Calculated properties

formula	symmetry	system	theory	remark	result
InN(0001) surface with spectator H adatoms away from the reaction site	-	reaction H2(g) + Cl* → H* + HCl(g) (exchange with a surface group; the molecule's H atom bonds to the surface group's Cl atom, and the rest of the molecule stays on the surface) at a surface In atom, θ_H = 0.75 ML, neighbouring In site occupied by H, cell area 1.30 nm²	rev-vdW-DF2//r²SCAN+rVV10	not checked against measurements; no saddle was found	E$_{a}$ from the adsorbed state 1.45 eV
GaP	-	Va$_\text{P}$-Cd$_\text{Ga}$ complex, charge +1, spin 1/2, about Cs symmetry, nucleus: Ga with 4 P at 2.36 to 2.39 Å, 3.7 Å from the atom with the most spin, mean of 2 alike	r²SCAN on HSE06 geometries	this charge is never the stable one; the isotropic part lacks core polarization; in a test radical the isotropic part was over 25% off the all-electron value	A$_{iso}$(⁶⁹Ga) 23.1 MHz; Ga-69 dipolar hyperfine constant A$_{dip}$ (A∥ = A$_{iso}$ + 2A_dip) 1.90 MHz
the reaction Al(CH3)F2* → AlF2* + CH3* on Pt(111)	-	-	rev-vdW-DF2	-	transition-state Al–C bond length for the bond being broken 2.84 Å; absolute value of the transition-state imaginary frequency, frozen slab 53 1/cm; net charge on the adsorbate at the saddle point (Bader partitioning) 0.64 e; ΔZPE‡ (forward) -0.01 eV
gaseous Pt(OH)2	-	name: dihydroxoplatinum	G0W0@ωB97X-D3(BJ)//ωB97X-D3(BJ)	not checked against measurements; a ground state's spin is unsure	electron binding energy of occupied level 13, numbered downward from the highest with degenerate levels taken together 14.8 eV; electron binding energy of occupied level 14, numbered downward from the highest with degenerate levels taken together 16.5 eV; electron binding energy of occupied level 15, numbered downward from the highest with degenerate levels taken together 18.4 eV; electron binding energy of occupied level 16, numbered downward from the highest with degenerate levels taken together 30.4 eV; electron binding energy of occupied level 17, numbered downward from the highest with degenerate levels taken together 31.1 eV
amorphous In-Zn mixed oxide with a molar In-to-Zn ratio of 1:3	-	O atom (bonded to 3 In and 1 Zn; 3.83 Å from the defect) at interstitial H (charge +1; as a hydroxyl; nearest metals Zn at 2.3 Å, Zn at 2.4 Å, In at 2.6 Å, In at 2.8 Å and In at 2.9 Å)	r2SCAN	such values missed their lab check; a learned potential made the glass	nuclear quadrupole coupling constant C_Q of ¹⁷O 2.23 MHz; EFG asymmetry parameter η 0.74
monoclinic HfO$_{2}$	P2$_{1}$/c	Va$_\text{O}$-Sc$_\text{Hf}$ complex, charge +2, spin 1/2, on the O site with 3 Hf at a mean 2.08 Å, about C1 symmetry, nucleus: Hf with 7 O at 2.04 to 2.31 Å, 2.31 Å from the atom with the most spin	HSE06	-	net unpaired spin inside the atomic Voronoi polyhedron -0.010 electrons; N$_{d}$↑ − N$_{d}$↓ in the atom's PAW sphere -0.009 electrons
adsorbed Al monomer on compressively strained Cu(110) (1.5%, biaxial)	-	-	r²SCAN+rVV10	-	nearest-neighbour distance to Cu at the saddle point for the most facile hop 2.31 Å; height h at the TS of the most favorable hop, above the top atom of the clean surface 1.16 Å; net Bader charge at the saddle point of the lowest-energy hopping path 1.11 e; magnitude of the adatom's Hirshfeld spin moment at the transition state of the lowest-barrier hop 0.00 μ_B
Li-doped rocksalt Zn$_{0.67}$Mg$_{0.33}$O with 8.33% cation substitution and charge-compensating vacancies on 4.17% of the oxygen sites	-	σ = 0, single SQS configuration, Zn$_{28}$Mg$_{16}$Li$_{4}$O$_{46}$	HSE06 on r²SCAN+rVV10 geometries	this method missed its lab check	theoretical electronic band gap (counting any defect levels) 2.7 eV